Simulation summary

crystal  case  functional  remark  segregation energy from a substitutional site in bulk Mo (negative if bound) [eV]
Nb at the Σ9 (221)[1-10] symmetric tilt grain boundary in bcc Mo  substituting on the most open Mo site, one solute atom per 0.89 nm²  r2SCAN  this method missed its lab check  -0.50